Computed values

r²SCAN predicts that the point defect Ge_P in Al4PAs3 (space group I-42m, tetragonal) (1/5 substitution) (remark: doubtful: the moment doesn't fit the electron count, so bands are partly filled on this k-mesh) has a calculated widest DOS gap near the Fermi level E_F of 1.452 eV and a calculated E_gap (HOMO-LUMO) of 0.000 eV. In the lab, undoped Al2O3 (θ, C2/m) shows a band gap of 7.4 eV. HSE06 gives Nb substituting for Al (6-fold site) in theta-Al2O3 (space group C2/m) (1 in 12) a calculated widest DOS gap near the Fermi level E_F of 3.494 eV, a calculated E_gap (HOMO-LUMO) of 2.128 eV and a net μ_spin per cell of 2 μ_B. Experimentally, As2SSe2 (amorphous) has an optical gap of 1.94 eV. HSE06+D3(BJ) predicts that As2SSe2 (space group R-3m, rhombohedral) has a calculated widest DOS gap near the Fermi level E_F of 0.870 eV and a calculated E_gap (HOMO-LUMO) of 0.870 eV. revM06 predicts that the point defect Cd_Hg (site 1 of 2) in Hg3ZrS2Cl6 (space group P2_1/c, monoclinic) (1/6 substitution) has a calculated widest DOS gap near the Fermi level E_F of 5.635 eV and a calculated E_gap (HOMO-LUMO) of 5.635 eV.